First-principles data

Hg2MgSTe3Zn (space group Cm) by PET-OMat-S (machine-learned potential) → shear modulus (VRH average) 15.72 GPa, Young's modulus (Voigt–Reuss–Hill average) 41.57 GPa, maximum zone-centre phonon frequency ω_max of the modelled cell 303.8 cm^-1, MgHg2ZnS4–MgHg2ZnTe4 mixing energy (I-42m endmembers as reference) 14.57 meV per atom, Poisson's ratio from the Hill-averaged bulk and shear moduli 0.323, polycrystalline longitudinal elastic wave velocity vl 3.171 km/s
As3B2In4Sb3 (space group P3m1) by PBEsol → shear modulus (VRH average) 15.29 GPa, Young's modulus (Voigt–Reuss–Hill average) 41.87 GPa, C11 61.01 GPa, C12 45.20 GPa, C13 40.22 GPa, C33 125.1 GPa
Rh3YZr2 (space group P4/mmm) by PET-OMat-S (machine-learned potential) → shear modulus (VRH average) 35.79 GPa, Young's modulus (Voigt–Reuss–Hill average) 98.14 GPa, C11 164.2 GPa, C12 111.5 GPa, C13 103.1 GPa, C33 178.3 GPa
Cu2In2SO3 (space group Cm) by MACE-MPA-0+D3(BJ) (machine-learned potential) (remark: doubtful: the cells may differ in a second way, such as a distortion that only some of them made, so their differences needn't come from the stated change) → shear modulus (VRH average) 27.95 GPa, Young's modulus (Voigt–Reuss–Hill average) 76.03 GPa, maximum zone-centre phonon frequency ω_max of the modelled cell 583.5 cm^-1, CuInO2–CuInS2 mixing energy (R-3m endmembers as reference) 65.16 meV per atom
Cu2O6SiSn (space group Pmm2) by rVV10 (remark: not the ground state) → shear modulus (VRH average) 30.25 GPa, Young's modulus (Voigt–Reuss–Hill average) 77.38 GPa, maximum spin magnetic moment on a single atom 0.628 μB, Poisson's ratio from the Hill-averaged bulk and shear moduli 0.279, polycrystalline longitudinal elastic wave velocity vl 4.461 km/s, speed of sound (shear waves, polycrystal) 2.470 km/s
Al5CoTi (space group P4/mmm) by PET-OMat-S (machine-learned potential) → shear modulus (VRH average) 70.05 GPa, Young's modulus (Voigt–Reuss–Hill average) 172.4 GPa, C11 204.8 GPa, C12 52.76 GPa, C13 60.21 GPa, C33 203.8 GPa
Li2InBS4 (space group I-4) by MACE-MPA-0+D3(BJ) (machine-learned potential) → shear modulus (VRH average) 23.30 GPa, Young's modulus (Voigt–Reuss–Hill average) 61.50 GPa, C11 81.01 GPa, C12 35.51 GPa, C13 50.91 GPa, C33 75.92 GPa
BiGaO3 (space group Pmc21) by SevenNet-l3i5+D3(BJ) (machine-learned potential) → shear modulus (VRH average) 49.92 GPa, Young's modulus (Voigt–Reuss–Hill average) 128.6 GPa, Poisson's ratio from the Hill-averaged bulk and shear moduli 0.288, polycrystalline longitudinal elastic wave velocity vl 4.477 km/s, speed of sound (shear waves, polycrystal) 2.443 km/s, θD^el 345.2 K
HfNiSi4 (space group R-3m) by PBEsol → shear modulus (VRH average) 72.33 GPa, Young's modulus (Voigt–Reuss–Hill average) 185.7 GPa, C11 220.0 GPa, C12 109.9 GPa, C13 84.64 GPa, C33 293.6 GPa
Ge3Mo2Si (space group Cm) by PET-OMAD-S (machine-learned potential) → shear modulus (VRH average) 133.1 GPa, Young's modulus (Voigt–Reuss–Hill average) 319.3 GPa, Poisson's ratio from the Hill-averaged bulk and shear moduli 0.200, polycrystalline longitudinal elastic wave velocity vl 6.495 km/s, speed of sound (shear waves, polycrystal) 3.979 km/s, θD^el 537.3 K
CoCu2Fe2 (space group P2/m) by EAM (force field) → shear modulus (VRH average) 41.25 GPa, Young's modulus (Voigt–Reuss–Hill average) 111.9 GPa, maximum zone-centre phonon frequency ω_max of the modelled cell 284.4 cm^-1, Poisson's ratio from the Hill-averaged bulk and shear moduli 0.356, polycrystalline longitudinal elastic wave velocity vl 4.684 km/s, speed of sound (shear waves, polycrystal) 2.216 km/s
SSe2TeZn4 (space group Pmm2) by PBEsol → shear modulus (VRH average) 28.77 GPa, Young's modulus (Voigt–Reuss–Hill average) 74.92 GPa, maximum zone-centre phonon frequency ω_max of the modelled cell 301.3 cm^-1, Poisson's ratio from the Hill-averaged bulk and shear moduli 0.302, polycrystalline longitudinal elastic wave velocity vl 4.386 km/s, speed of sound (shear waves, polycrystal) 2.335 km/s
CoCuNi (space group P4mm) by SevenNet-0 (machine-learned potential) → shear modulus (VRH average) 56.06 GPa, Young's modulus (Voigt–Reuss–Hill average) 152.9 GPa, C11 286.7 GPa, C12 118.1 GPa, C13 156.5 GPa, C33 250.0 GPa
TiPdCu (space group I4mm) by PET-MAD-S 1.6 (machine-learned potential) → shear modulus (VRH average) 43.26 GPa, Young's modulus (Voigt–Reuss–Hill average) 118.0 GPa, C11 158.5 GPa, C12 145.7 GPa, C13 112.0 GPa, C33 247.8 GPa
AgCuO3SV (space group P1) by MACE-MPA-0 (machine-learned potential) → shear modulus (VRH average) 11.30 GPa, Young's modulus (Voigt–Reuss–Hill average) 30.13 GPa, Poisson's ratio from the Hill-averaged bulk and shear moduli 0.333, polycrystalline longitudinal elastic wave velocity vl 3.318 km/s, speed of sound (shear waves, polycrystal) 1.660 km/s, θD^el 213.6 K
ClO3ScSe (space group P21/m) by PBEsol → shear modulus (VRH average) 26.20 GPa, Young's modulus (Voigt–Reuss–Hill average) 68.52 GPa, maximum zone-centre phonon frequency ω_max of the modelled cell 852.7 cm^-1, Poisson's ratio from the Hill-averaged bulk and shear moduli 0.308, polycrystalline longitudinal elastic wave velocity vl 5.312 km/s, speed of sound (shear waves, polycrystal) 2.799 km/s
GeHfO8Si2 (space group Cmm2) by SevenNet-l3i5 (machine-learned potential) → shear modulus (VRH average) 135.5 GPa, Young's modulus (Voigt–Reuss–Hill average) 338.9 GPa, Poisson's ratio from the Hill-averaged bulk and shear moduli 0.250, polycrystalline longitudinal elastic wave velocity vl 8.034 km/s, speed of sound (shear waves, polycrystal) 4.637 km/s, θD^el 722.2 K
AgLiNaP (space group F-43m) by PBEsol → shear modulus (VRH average) 21.26 GPa, Young's modulus (Voigt–Reuss–Hill average) 56.72 GPa, C11 76.76 GPa, C12 47.11 GPa, C44 27.07 GPa, Poisson's ratio from the Hill-averaged bulk and shear moduli 0.334
Cs2Se4Sn2Sr (space group C2/m) by PBEsol → shear modulus (VRH average) 10.48 GPa, Young's modulus (Voigt–Reuss–Hill average) 27.12 GPa, Poisson's ratio from the Hill-averaged bulk and shear moduli 0.293, polycrystalline longitudinal elastic wave velocity vl 2.695 km/s, speed of sound (shear waves, polycrystal) 1.457 km/s, θD^el 149.6 K
AuCaN (space group P42/mmc) by PBEsol → shear modulus (VRH average) 43.78 GPa, Young's modulus (Voigt–Reuss–Hill average) 114.4 GPa, C11 271.1 GPa, C12 85.23 GPa, C13 39.93 GPa, C33 112.7 GPa
Al4CuPt2Rh (space group P4mm) by PET-OMat-S (machine-learned potential) → shear modulus (VRH average) 34.11 GPa, Young's modulus (Voigt–Reuss–Hill average) 95.68 GPa, C11 172.4 GPa, C12 165.9 GPa, C13 147.6 GPa, C33 203.8 GPa
Ag3AuInLa (space group R3m) by PBEsol → shear modulus (VRH average) 37.24 GPa, Young's modulus (Voigt–Reuss–Hill average) 99.13 GPa, maximum zone-centre phonon frequency ω_max of the modelled cell 223.7 cm^-1, Poisson's ratio from the Hill-averaged bulk and shear moduli 0.331, polycrystalline longitudinal elastic wave velocity vl 3.747 km/s, speed of sound (shear waves, polycrystal) 1.883 km/s
GaHfSi (space group Imma) by PET-OMat-S (machine-learned potential) → shear modulus (VRH average) 20.98 GPa, Young's modulus (Voigt–Reuss–Hill average) 59.26 GPa, Poisson's ratio from the Hill-averaged bulk and shear moduli 0.412, polycrystalline longitudinal elastic wave velocity vl 3.861 km/s, speed of sound (shear waves, polycrystal) 1.494 km/s, θD^el 199.1 K
Ru2AlCu (space group R-3m) by PET-OMat-S (machine-learned potential) → shear modulus (VRH average) 76.05 GPa, Young's modulus (Voigt–Reuss–Hill average) 201.9 GPa, C11 319.3 GPa, C12 146.0 GPa, C13 119.7 GPa, C33 342.3 GPa